Computed values

We ran r²SCAN on Pr<sub>2</sub>MgAg<sub>3</sub>Au<sub>4</sub> (space group No. 166) and found that its volume is 21.6 Å^3/atom. When LiCuI<sub>2</sub> (space group No. 122) is calculated with GGA-PBEsol, the volume is 28.8 Å^3/atom. We ran r2SCAN, averaged at 300 K on PbGe<sub>3</sub>Te<sub>4</sub> (space group No. 160) and found that its avg. m<sub>h</sub>* is 0.31 mₑ. We ran vdW-DF-cx on Tm<sub>2</sub>PtO<sub>2</sub>Se<sub>2</sub>Cl<sub>2</sub> (space group No. 164) and found that its density ρ is 7.31 g/cm³ and its E<sub>hull</sub> (compound itself excluded from the hull) is 17 meV/atom. When Zr2InN (space group P63/mmc) is calculated with r2SCAN, from the Fermi surface, the mean plasma frequency is 3.65 eV. We ran r²SCAN on Ta<sub>5</sub>Mo<sub>2</sub> (space group No. 139) and found that its volume is 17.2 Å^3/atom. We ran r2SCAN+D4 on NbS2Cl2 (space group P-1) and found that its density ρ is 3.38 g/cm³ and its E<sub>hull</sub> (compound itself excluded from the hull) is -48 meV/atom. When NbS2Cl2 (monoclinic, C2/m) is measured, the density is 3.45 g/cm³ (X-ray density). When hexagonal elpasolite Cs<sub>2</sub>NaAlF<sub>6</sub> (space group No. 166) is calculated with r2SCAN+rVV10 (remark: without LO-TO splitting), the highest-frequency Γ mode without LO–TO splitting is 630 cm⁻¹.